Calculated properties

Task: estimate the PBEsol+DMFT result for PdTe2 in P-3m1.
Answer: maximum long-time d-shell magnetic moment in the paramagnetic phase 0.027 μ_B and largest instantaneous d-electron local moment 0.818 μ_B